| formula | space group | case | method | remark | ΔE<sub>f</sub> [eV] |
|---|---|---|---|---|---|
| WMo<sub>2</sub>Ge<sub>3</sub>Si<sub>3</sub> | Cm | neutral Mo monovacancy (next to 6 Ge and 4 Si), 27-atom simulation cell, with respect to the elemental phases | MACE-MPA-0 (machine-learned potential) | - | 2.33 |
| HfZrTaS6 | P312 | neutral Zr interstitial, 27-atom cell, from the pure elements | HSE06+D3(BJ) | doubtful: it includes the strain energy of another functional's geometry | -2.54 |